First-principles data

| formula | symmetry | system | theory | remark | result |
|---|---|---|---|---|---|
| monoclinic Ca2O2Cl3 | C2/m, monoclinic | -2% strain applied along the [100] axis | DFT-r2SCAN | - | mean density of states in a window of roughly ±0.2 eV centred on EF 0.644 states/eV per atom |
| tetragonal NiPdGe | P4/nmm, tetragonal | ε = +1.5% along [110], all other strain components zero | r2SCAN+rVV10 | - | mean density of states in a window of roughly ±0.2 eV centred on EF 0.163 states/eV per atom; elastic strain energy 2.547 meV per atom; uniaxial stress σ (positive in tension) 3.973 GPa |
| tetragonal CuSc2Mg2 | I4/mmm, tetragonal | - | DFT (LDA) | - | mean density of states in a window of roughly ±0.2 eV centred on EF 0.940 states/eV per atom; Hill-averaged shear modulus GH 29.23 GPa; Young's modulus (Voigt–Reuss–Hill average) 75.67 GPa; elastic tensor component C11 106.9 GPa; elastic tensor component C12 42.39 GPa; elastic tensor component C13 55.38 GPa |
| orthorhombic AuPdRhZr | Pmmm, orthorhombic | -1.6% strain applied along the [010] axis | DFT-HSE06 | - | mean density of states in a window of roughly ±0.2 eV centred on EF 0.119 states/eV per atom; elastic strain energy 2.512 meV per atom; uniaxial stress σ (positive in tension) -3.152 GPa |
| rhombohedral In2Hf2N | R-3m, rhombohedral | external pressure of 12 GPa | DFT-PBEsol | - | mean density of states in a window of roughly ±0.2 eV centred on EF 0.358 states/eV per atom |
| W2CuNi | P4/mmm | - | WC | - | mean density of states in a window of roughly ±0.2 eV centred on EF 1.006 states/eV per atom; mean Fermi velocity ⟨vF⟩ 3.333 10⁵ m/s |
| rhombohedral Sn2ZrTe6 | R-3, rhombohedral | - | DFT (LDA) | - | mean density of states in a window of roughly ±0.2 eV centred on EF 0.764 states/eV per atom; Hill-averaged shear modulus GH 8.69 GPa; Young's modulus (Voigt–Reuss–Hill average) 24.37 GPa; elastic tensor component C11 66.04 GPa; elastic tensor component C12 32.26 GPa; elastic tensor component C13 33.44 GPa |
| Ba2MgCd3Ge4 | C222 | +0.5% biaxial strain in the (001) plane | DFT-HSE06 | doubtful | mean density of states in a window of roughly ±0.2 eV centred on EF 0.243 states/eV per atom |
| tetragonal OsLaSi3 | I4mm, tetragonal | -2% equibiaxial strain in (001) | DFT-r2SCAN | - | mean density of states in a window of roughly ±0.2 eV centred on EF 0.354 states/eV per atom; elastic strain energy 10.34 meV per atom; mean in-plane stress σ∥ (positive = tensile) -4.707 GPa |
| tetragonal SnCuPd2 | I4/mmm, tetragonal | -4.5% equibiaxial strain in (010) | DFT (LDA) | - | mean density of states in a window of roughly ±0.2 eV centred on EF 0.332 states/eV per atom; mean Fermi velocity ⟨vF⟩ 9.227 10⁵ m/s |
| rhombohedral Hf2NSe | R3m, rhombohedral | - | DFT-PBEsol | - | mean density of states in a window of roughly ±0.2 eV centred on EF 0.560 states/eV per atom; mean Fermi velocity ⟨vF⟩ 4.815 10⁵ m/s; Hill-averaged shear modulus GH 89.78 GPa; Young's modulus (Voigt–Reuss–Hill average) 230.3 GPa; elastic tensor component C11 274.1 GPa; elastic tensor component C12 95.86 GPa |
| cubic AuIrV6 | Pm-3, cubic | - | DFT-HSE06 | - | mean density of states in a window of roughly ±0.2 eV centred on EF 0.854 states/eV per atom; Hill-averaged shear modulus GH 114.7 GPa; Young's modulus (Voigt–Reuss–Hill average) 295.8 GPa; elastic tensor component C11 455.4 GPa; elastic tensor component C12 124.5 GPa; elastic tensor component C44 89.36 GPa |